Simulation summary

According to MACE-MPA-0 (machine-learned potential), Nb4Ta2C3N3 (P3m1) has a mean atomic volume of 11 Å^3/atom.

At the PBEsol level, Ti2CN4 (P-3m1) shows a mean atomic volume of 10 Å^3/atom.

According to MS-PBEl, AlSiO3 (P-31m) has a mean atomic volume of 11 Å^3/atom.

At the HSE06 level, YCu4Zn2 (I4/mmm) (+1.5% biaxial strain in the (001) plane) shows a mean atomic volume of 15 Å^3/atom.

At the TM level, CaNi2SiAs (I4mm) shows a mean atomic volume of 15 Å^3/atom.

According to SevenNet-0 (machine-learned potential), CoTi2Na3O6 (C2/m) has a mean atomic volume of 11 Å^3/atom.

According to PET-OMAD-S (machine-learned potential), AlScN2 (R3m) (+1% biaxial strain in the (0001) plane) has a mean atomic volume of 12 Å^3/atom.

According to vdW-DF-C09, InAgSeTe (R3m) has a mean atomic volume of 31 Å^3/atom.